Calculated properties

Compound	Case	Method	Remark	Result
Si(111) with every top Si atom bearing a single H	etch step (*Si)SiCl3 + Cl2(g) → *SiCl + SiCl4(g) (Cl2 breaking the last Si-Si back bond), 1.15 nm² cell	rev-vdW-DF2//r2SCAN+rVV10	r2SCAN+rVV10 missed its lab check on barriers; a lower path may exist	E(TS) − E(adsorbed state) 1.02 eV; transition-state energy relative to the separated reactants 0.74 eV; reverse barrier from the adsorbed products 3.90 eV; max_(i<j) (Ej − Ei) along the reaction path, including desorption 1.02 eV
α-cristobalite SiO2(101) with a single-silanol density of 4.9 × 10^14 cm⁻²	etch step (*O)3Si(OH) + HF(g) → (*O)3SiF + H2O(g) (HF replacing OH, with a neighbouring group of the surface as the proton's relay), 1.63 nm² cell	HSE06-D3(BJ)//r2SCAN+rVV10	r2SCAN+rVV10 missed its lab check on barriers	E(TS) − E(adsorbed state) 1.95 eV; transition-state energy relative to the separated reactants 1.27 eV; reverse barrier from the adsorbed products 1.75 eV